Calculations on HCl(ads) on Mo(321) with rev-vdW-DF2 (remark: some starts fell apart, so it may be short-lived) yield a shortest interfacial Cl–Mo bond, adsorbate Cl to surface Mo of 2.63 Å and an adsorbate Cl–H bond length of 1.32 Å.